{"formula": "CaReN3", "sg": "C2/c", "xc": "r2SCAN shifted to the HSE06 gap", "n(0)": 2.53, "optical dielectric constant": 6.43, "n(589 nm)": 2.76, "double refraction at long wavelengths": 0.125, "Δn(589 nm)": 0.253, "Vd": 7.3}
{"formula": "CsCdMoF6", "sg": "Imma", "xc": "r2SCAN+U", "conduction-band effective mass [m0]": 0.60}